Computed values

When CO(ads) on nitrogen-terminated ε-TaN(10$\bar{1}$1) is calculated with rev-vdW-DF2 (remark: this method missed its lab check), the surface binding energy of the adsorbate, E$_{b}$ (negative if bound) is -1.96 eV and the formation energy referenced to gas-phase CH$_{4}$, H$_{2}$O and H$_{2}$ is 0.79 eV.

When N$_{2}$O on Si(111) terminated by one CH$_{3}$ group per surface Si atom (coverage 0.87 per nm², intact) is calculated with rev-vdW-DF2//r²SCAN+rVV10 (remark: not checked against measurements; at best metastable, as a reacted form is lower in r2SCAN+rVV10), the adsorption energy, negative when adsorption is favourable is -0.13 eV.

We ran rev-vdW-DF2 on Ni(acac)2 adsorbed on Al/Ni-terminated NiAl(110) precovered with 1.8 acac per nm² (1.64 nm² cell, acac: acetylacetonate) (remark: this method missed its lab check on clean surfaces) and found that its surface binding energy of the adsorbate, E$_{b}$ (negative if bound) is -1.62 eV and its E$_{ads}$ − E$_{ads}$(clean surface), positive if weaker is 0.15 eV.

When GaCl$_{3}$/H(1 ML, fcc)/Ru(0001) (coverage 0.99 per nm², intact) is calculated with rev-vdW-DF2 (remark: not checked against measurements; counts from the monomer, though the vapour can be largely dimers), the adsorption energy, negative when adsorption is favourable is -0.58 eV.

We ran RPBE-D3//r²SCAN+rVV10 on InMe2(OiPr) adsorbed on hydroxylated α-Al2O3(0001), with 15.3 bridging OH per nm² (coverage 0.73 per nm², intact) (remark: not checked against measurements; counts from the monomer, though the vapour can be largely dimers) and found that its adsorption energy, negative when adsorption is favourable is -1.76 eV.

We ran RPA+rSE@PBEsol//r²SCAN+rVV10 on pyridine adsorbed on amorphous HfO2 with 6.7 OH per nm² (coverage 0.84 per nm², intact) (remark: not checked against measurements; one small patch, and a learned potential made the glass) and found that its adsorption energy, negative when adsorption is favourable is -1.40 eV.

We ran rev-vdW-DF2 on CH$_{3}$ on Ru/Si-terminated RuSi(110) (CsCl prototype) (remark: this method missed its lab check) and found that its surface binding energy of the adsorbate, E$_{b}$ (negative if bound) is -1.84 eV and its formation energy relative to CH$_{4}$(g) and H$_{2}$(g) is 0.62 eV.

When Ru(EtCp)2 adsorbed on a free monolayer of MoS2 (coverage 0.72 per nm², intact) is calculated with rev-vdW-DF2//r²SCAN+rVV10 (remark: not checked against measurements), the adsorption energy, negative when adsorption is favourable is -0.71 eV.

We ran RPBE//rev-vdW-DF2 on the F adatom on Si-terminated C54-TiSi$_{2}$(111) with 17.6 preadsorbed Si atoms per nm² (1.36 nm² cell) (remark: the same calculation in rev-vdW-DF2 missed its lab check on clean surfaces; the surface itself rearranges; the layer rearranges into a lower form than its reference; the layer has a lower arrangement that the search missed; the search may have missed a lower arrangement of the layer) and found that its surface binding energy of the adsorbate, E$_{b}$ (negative if bound) is -5.15 eV and its E$_{ads}$ − E$_{ads}$(clean surface), positive if weaker is -0.48 eV.

When pyridine adsorbed on α-cristobalite SiO2(101) with 4.9 F per nm² (coverage 0.61 per nm², intact) is calculated with r²SCAN+rVV10 (remark: not checked against measurements), the adsorption energy, negative when adsorption is favourable is -0.62 eV.

When Al(CH3CH(CH2)CH3)3 adsorbed on Al-terminated θ-CuAl2(001) precovered with 15.9 Al per nm² (1.83 nm² cell) is calculated with rev-vdW-DF2 (remark: this method missed its lab check on clean surfaces; the surface itself rearranges; a bond is so stretched that an adsorbate may be little more than its pieces; an adsorbed state may be short-lived), the surface binding energy of the adsorbate, E$_{b}$ (negative if bound) is -1.38 eV.

When SiH2Cl2 adsorbed on Mo(111) is calculated with rev-vdW-DF2 (remark: this method missed its lab check; some starts fell apart, so it may be short-lived), the surface binding energy of the adsorbate, E$_{b}$ (negative if bound) is -2.00 eV and the formation energy referenced to gas-phase HCl, SiH$_{4}$ and H$_{2}$ is -3.59 eV.

We ran RPBE-D3//r²SCAN+rVV10 on OH on fluorinated anatase TiO$_{2}$(101), 5.2 terminal + 5.2 bridging F per nm² (coverage 0.86 per nm², intact) (remark: not checked against measurements) and found that its adsorption energy, negative when adsorption is favourable is -0.12 eV.

When Ni(CO)$_{4}$ on Ni/Si-terminated NiSi(111) is calculated with optB88-vdW//rev-vdW-DF2 (remark: the same calculation in rev-vdW-DF2 missed its lab check; some starts fell apart, so it may be short-lived), the surface binding energy of the adsorbate, E$_{b}$ (negative if bound) is -1.08 eV and the formation energy relative to Ni(s), CH$_{4}$(g), H$_{2}$O(g) and H$_{2}$(g) is 6.69 eV.

When amorphous Si$_{3}$N$_{4}$ with 4.3 F and 4.3 NH per nm², with adsorbed SiH$_{4}$ (coverage 0.86 per nm², intact) is calculated with HSE06-D3//r²SCAN+rVV10 (remark: not checked against measurements; one small patch, and a learned potential made the glass; the surface is metastable, as it has a lower form), the adsorption energy, negative when adsorption is favourable is -0.37 eV.

When SiH$_{4}$ adsorbate on bixbyite Y$_{2}$O$_{3}$(111) bearing 3.1 bridging F per nm² from fluorination (coverage 0.52 per nm², intact) is calculated with rev-vdW-DF2//r²SCAN+rVV10 (remark: not checked against measurements), the adsorption energy, negative when adsorption is favourable is -0.41 eV.

When SiCl4 adsorbed on Si-terminated PtSi(011) (axes b < a < c) precovered with 15.8 Si per nm² (1.58 nm² cell) is calculated with rev-vdW-DF2 (remark: this method missed its lab check on clean surfaces; the search may have missed a lower arrangement of the layer), the surface binding energy of the adsorbate, E$_{b}$ (negative if bound) is -0.44 eV and the E$_{ads}$ − E$_{ads}$(clean surface), positive if weaker is -0.05 eV.

We ran RPBE-D3//r²SCAN+rVV10 on SiCl$_{4}$ on an AlN(10$\bar{1}$0) slab terminated by one NH$_{2}$ per top Al atom and one H per top N atom (coverage 1.08 per nm², intact) (remark: not checked against measurements) and found that its adsorption energy, negative when adsorption is favourable is -0.91 eV.

We ran vdW-DF2 on Hf(NMe2)4 adsorbed on bare CoSi2(111), ending in a Si-Co-Si trilayer (coverage 0.91 per nm², intact) (remark: not checked against measurements) and found that its adsorption energy, negative when adsorption is favourable is -1.29 eV.

We ran vdW-DF2 on H2S adsorbed on bare Ta(110) (coverage 0.81 per nm², intact) (remark: the same calculation in r2SCAN+rVV10 missed its lab check; at best metastable, as a reacted form is lower in r2SCAN+rVV10) and found that its adsorption energy, negative when adsorption is favourable is -0.60 eV.

We ran r²SCAN+rVV10 on Zr(NEtMe)4 adsorbed on fluorinated monoclinic ZrO2(-111), with 18.0 F per nm² (coverage 0.75 per nm², intact) (remark: not checked against measurements; the surface is metastable, as it has a lower form; a bond of the surface opens) and found that its adsorption energy, negative when adsorption is favourable is -2.12 eV.

When Al(CH$_{3}$)I$_{2}$(ads) on Cu(111) is calculated with optB88-vdW//rev-vdW-DF2 (remark: the same calculation in rev-vdW-DF2 missed its lab check), the surface binding energy of the adsorbate, E$_{b}$ (negative if bound) is -2.20 eV and the formation energy relative to Al(s), CH$_{4}$(g), HI(g) and H$_{2}$(g) is -3.71 eV.

We ran r²SCAN+rVV10 on adsorbed TiI₄ on bare Rh(111) (1.01 intact molecules per nm²) (remark: this method missed its lab check; partly dissociated, with a bond stretched by over 18%; at best metastable, as a reacted form is lower in r2SCAN+rVV10) and found that its adsorption energy, negative when adsorption is favourable is -5.97 eV.

When SiBrI3 adsorbed on Si-terminated TaSi2(10-12) is calculated with RPBE//rev-vdW-DF2 (remark: the same calculation in rev-vdW-DF2 missed its lab check; some starts fell apart, so it may be short-lived), the surface binding energy of the adsorbate, E$_{b}$ (negative if bound) is 0.42 eV and the formation energy relative to HBr(g), SiH$_{4}$(g), HI(g) and H$_{2}$(g) is -1.97 eV.

When BCl$_{3}$(ads) on W(110) is calculated with RPBE//rev-vdW-DF2 (remark: the same calculation in rev-vdW-DF2 missed its lab check), the surface binding energy of the adsorbate, E$_{b}$ (negative if bound) is -0.90 eV and the formation energy referenced to gas-phase HCl, BH$_{3}$ and H$_{2}$ is -3.03 eV.

We ran r²SCAN+rVV10//rev-vdW-DF2 on a NH$_{3}$ surface species on tetragonal MoSi$_{2}$(110) with Mo and Si in the outermost layer (remark: the same calculation in rev-vdW-DF2 missed its lab check) and found that its surface binding energy of the adsorbate, E$_{b}$ (negative if bound) is -1.26 eV.

We ran RPBE//rev-vdW-DF2 on the Si-terminated TiSi(210) slab with SiH$_{3}$Cl adsorbed (bulk axes b < c < a) (remark: the same calculation in rev-vdW-DF2 missed its lab check) and found that its surface binding energy of the adsorbate, E$_{b}$ (negative if bound) is -0.52 eV and its formation energy referenced to gas-phase SiH$_{4}$, HCl and H$_{2}$ is -1.20 eV.

We ran rev-vdW-DF2 on CH$_{3}$ on δ-Ni$_{2}$Si(100), Ni-terminated, in the b < a < c axis setting (remark: this method missed its lab check) and found that its surface binding energy of the adsorbate, E$_{b}$ (negative if bound) is -2.18 eV and its formation energy relative to CH$_{4}$(g) and H$_{2}$(g) is 0.28 eV.